First-principles data

crystal; symmetry; system; functional; density of states within about 0.2 eV of the Fermi level [states/eV per atom]
NbWMoS6; P3m1; +1.5% axial strain in the [11-20] direction; MS-B86bl; 0.290
Pb3Se4; C2/m; on the lattice of Sn3Se4; r²SCAN+D3(BJ); 0.439